Computed values

- AuCu3Sn2Bi2 (space group P3m1): optB88-vdW density of electronic states g(E) within roughly 0.4 eV on either side of the Fermi level 0.412 states/eV per atom
- Sn5Ge7 (space group Cm, monoclinic): r²SCAN cell parameter a 22.19 Å, lattice constant b 4.266 Å, unit-cell parameter c 7.036 Å
- IrNi2(001) slab (space group I4/mmm, tetragonal), 10.3 Å thick film: r²SCAN surface formation energy 2.36 J/m2
- rock salt InP, Ir on the In site, x_Ir = 25%: HSEsol density of electronic states g(E) within roughly 0.4 eV on either side of the Fermi level 0.267 states/eV per atom
- ordered In0.75Al0.25P0.75As0.25 (space group Cm, monoclinic), neutral vacant As site (site 2 of 2), 32-atom simulation cell: r²SCAN (remark: doubtful: the moment doesn't fit the electron count, so bands are partly filled on this k-mesh) total spin moment m_s of the cell 0.889 Bohr magnetons, maximum site-projected spin moment 0.105 Bohr magnetons
- ordered Mg0.2Cd0.4Hg0.4S(100) slab (space group Imm2, orthorhombic), 4.1 Å thick film: r²SCAN E_vac − E_VBM 5.95 eV
- Ni2CuIn (space group I-4m2, tetragonal): LDA density of electronic states g(E) within roughly 0.2 eV on either side of the Fermi level 0.586 states/eV per atom, mean magnitude of the group velocity on the Fermi surface 4.906 10⁵ m/s
- ScAlO3(010) slab (space group P2_1/m, monoclinic), 8.1 Å thick film: HSE12s E_vac − E_VBM 6.53 eV
- Mg2NiO3(11-20) slab (space group P-3m1, trigonal), 8.9 Å thick film: HSE06 maximum site-projected spin moment 1.729 Bohr magnetons
- Zr2In (space group P63/mmc): vdW-DF3-opt1 density of electronic states g(E) within roughly 0.2 eV on either side of the Fermi level 1.081 states/eV per atom
- IrAl3 (space group P6_3/mmc, hexagonal): HSEsol density of electronic states g(E) within roughly 0.4 eV on either side of the Fermi level 0.172 states/eV per atom
- ordered BaTa2.5Nb1.5O6 (space group Fmmm, orthorhombic): TM (remark: doubtful: it includes the strain energy of another functional's geometry) energy of mixing ΔE_mix (reference states: BaNb4O6 and BaTa4O6, both in space group P4/mmm) -4.736 meV per atom
- Ca2ScO3(001) slab (space group Immm, orthorhombic), 14.8 Å thick film: HSE06 (remark: doubtful: it includes the strain energy of another functional's geometry) surface formation energy 0.50 J/m2
- ScPd(110) slab (space group Cmcm, orthorhombic), 9.4 Å thick film: r²SCAN work function φ 2.72 eV
- ZnNbF6(11-20) slab (space group P312, trigonal), 12.5 Å thick film: r²SCAN surface formation energy 0.83 J/m2
- ordered In0.6Ga0.4P (space group Imm2, orthorhombic): HSEsol calculated band gap E_g 1.60 eV
- MnCo3Al2 (space group P4/mmm, tetragonal): PBEsol+DMFT largest long-lived d-shell local moment in the paramagnetic state 3.360 Bohr magnetons, maximum instantaneous local moment of a d shell 3.561 Bohr magnetons
- K2YScTe4 (space group P2/m, monoclinic), Br on the Te site (next to 3 K, 1 Sc and 2 Y), substitution level 1/16: r²SCAN energy of substitution -0.16 eV
- CaLaCuGa(110) slab (space group F-43m, cubic), 7.7 Å thick film: HSE12s calculated band gap E_g 0.00 eV
- CaTa2Ru3 (space group P4/mmm, tetragonal): AM05 density of electronic states g(E) within roughly 0.4 eV on either side of the Fermi level 0.561 states/eV per atom
- U3Al2Si3 (space group I4cm): GGA-PBEsol cell parameter a 7.348 Å, unit-cell parameter c 10.90 Å
- InCdTiCl6(11-20) slab (space group P312, trigonal), 9.9 Å thick film: HSEsol total magnetic moment per atom 0.11 μB per atom
- IrIn3 (space group Pnma), (110) surface, 8.3 Å film: vdW-DF-C09 work function φ 4.09 eV
- Ba4PoI4 (space group C2/m, monoclinic): PET-MAD-S 1.6 (machine-learned potential) volume per atom 47.4 Å³/atom